r2SCAN+rVV10 run on initially bare NiSi(010), in the setting Pnma, whose b is the shortest axis, after adsorbing 7.1 O per nm², 1.13 nm² cell (remark: a rebuilt layer, which a real surface needn't reach; from a provisional projection; the starting surface has a lower form) finished: bond-averaged ICOHP before surface treatment for the surviving backbonds to Ni and Si of a surface Si atom to which the treatment attaches 1 O = -2.30 eV, average ICOHP of intact back bonds to Ni and Si after modification, for surface Si bonded to 1 added O = -2.37 eV